Calculated properties

With HSE06 ΔSCF on r²SCAN geometries, we obtain for a metal with a share of the trapped electrons at interstitial H (charge -1; with two electrons trapped on metals) in a-InGaZnO₄ obtained at a quenching rate of 270 K ps⁻¹ (remark: not checked against measurements; a learned potential made the glass; without the cell's charged background, about 0.2 eV higher per unit of positive charge; most sites may ionize in a larger cell; some sites include a lasting rearrangement of the glass; most sites are probably less stable than at charge +1) an average Zn 2p chemical shift at 7 zinc sites from the mean zinc binding energy in the defect-free film of -0.29 eV, a lowest Zn 2p binding energy shift among 7 Zn sites with respect to the Zn average in the defect-free film of -0.68 eV and a Zn 2p core-level binding energy shift relative to the Zn average in the defect-free film (maximum over 7 sites where the atom is Zn) of 0.36 eV.